amorphous GaZnO_x (Ga/Zn = 5/1), Ga atom (neighbours O at 1.88, 1.89, 1.93 and 1.98 Å; H at 1.68 Å; nearest metal Ga at 2.78 Å; 1.68 Å from the defect) at interstitial H (charge -1; as H on metal; nearest metals Ga at 1.7 Å, Ga at 1.8 Å, Ga at 2.8 Å, Ga at 3.0 Å and Ga at 3.6 Å) | LAK on r²SCAN geometries (remark: such values missed their lab check; a learned potential made the glass; usually not the lowest form at this charge; includes a lasting rearrangement of the glass) | ⁷¹Ga NMR quadrupolar coupling parameter C_Q 23.7 MHz | quadrupolar asymmetry parameter ηQ 0.10
amorphous GaZnO_x (Ga/Zn = 1/2), Ga atom (bonded to 4 O; 3.30 Å from the defect) at interstitial H (charge -1; as a hydroxyl; nearest metals Ga at 2.5 Å, Zn at 2.6 Å, Ga at 2.7 Å, Zn at 2.7 Å and Zn at 2.7 Å) | r²SCAN (remark: such values missed their lab check; a learned potential made the glass; metals trap two of the electrons, and in HSE06 such forms are almost never as stable as charge +1) | ⁷¹Ga NMR quadrupolar coupling parameter C_Q 16.9 MHz | quadrupolar asymmetry parameter ηQ 0.61
amorphous InGaO_x (In/Ga = 1/2), Ga atom (bonded to 5 O at 1.86 to 2.06 Å) (the lower in coupling of 2 such), quenched, defect-free, sample ID 8 | LAK on r²SCAN geometries (remark: such values missed their lab check; a learned potential made the glass) | ⁷¹Ga NMR quadrupolar coupling parameter C_Q -14.7 MHz
amorphous InGaO_x (In/Ga = 1/5), Ga atom (neighbours O at 1.79, 1.85 and 2.00 Å; H at 1.52 Å; nearest metal Ga at 3.18 Å; 1.52 Å from the defect) at an O vacancy holding one H (charge -1; as H on metal; the missing O was bonded to 1 In and 2 Ga; nearest metals Ga at 1.8 Å, In at 2.1 Å, Ga at 2.1 Å, Ga at 3.4 Å and Ga at 3.6 Å) | LAK on r²SCAN geometries (remark: such values missed their lab check; a learned potential made the glass; metals trap two of the electrons, and in HSE06 such forms are almost never as stable as charge +1) | ⁷¹Ga NMR quadrupolar coupling parameter C_Q 38.0 MHz | quadrupolar asymmetry parameter ηQ 0.85
a-In–Ga–Zn–O with cation ratio In:Ga:Zn = 1:3:6, Ga atom (bonded to 4 O; 3.97 Å from the defect) at an O vacancy with one H 2.9 Å away (charge -1; as H on metal; the missing O was bonded to 1 Ga and 2 Zn; the metals nearest to the vacant site are Ga at 1.5 Å, Zn at 1.7 Å, Zn at 1.8 Å, Zn at 2.7 Å and Ga at 3.3 Å) | LAK on r²SCAN geometries (remark: such values missed their lab check; a learned potential made the glass; metals trap two of the electrons, and in HSE06 such forms are almost never as stable as charge +1) | ⁷¹Ga NMR quadrupolar coupling parameter C_Q -16.9 MHz
a-In–Ga–Zn–O with cation ratio In:Ga:Zn = 5:1:6, Ga atom (bonded to 4 O; 1.76 Å from the defect) at an O vacancy (charge +2; the missing O was bonded to 2 In and 1 Ga; nearest metals Ga at 1.8 Å, In at 2.4 Å, In at 2.6 Å, Zn at 3.2 Å and In at 3.5 Å) | r²SCAN (remark: such values missed their lab check; a learned potential made the glass) | ⁷¹Ga NMR quadrupolar coupling parameter C_Q -14.5 MHz | quadrupolar asymmetry parameter ηQ 0.29
a-In–Ga–Zn–O with cation ratio In:Ga:Zn = 1:4:1, Ga atom (bonded to 5 O; 3.24 Å from the defect) at an O vacancy holding one H (charge +1; as H on metal; the missing O was bonded to 1 In, 1 Ga and 1 Zn; nearest metals Ga at 1.9 Å, In at 2.1 Å, Zn at 2.2 Å, Ga at 3.5 Å and Zn at 3.6 Å) | r²SCAN (remark: such values missed their lab check; a learned potential made the glass) | ⁷¹Ga NMR quadrupolar coupling parameter C_Q -10.8 MHz | quadrupolar asymmetry parameter ηQ 0.73
amorphous Ga2O3 (a-Ga2O3), Ga atom (bonded to 4 O; 3.56 Å from the defect) at interstitial H (charge +1; as a hydroxyl; nearest metals Ga at 2.3 Å, Ga at 2.4 Å, Ga at 2.7 Å, Ga at 2.7 Å and Ga at 3.0 Å) | HSE06 on r²SCAN geometries (remark: such values missed their lab check; a learned potential made the glass) | ⁷¹Ga NMR quadrupolar coupling parameter C_Q 22.3 MHz